First-principles data

Crystal  Theory  Remark  Bond strength (BDE, 0 K) [eV]
gas-phase dissociation Al(O)Me → AlMe + O  PBE0-D3(BJ)//ωB97X-D3(BJ)  not checked against measurements  5.05
vapor-phase elimination of atomic Br from TeBr3 to give TeBr2  PBE0-D3(BJ)//ωB97X-D3(BJ)  not checked against measurements  1.30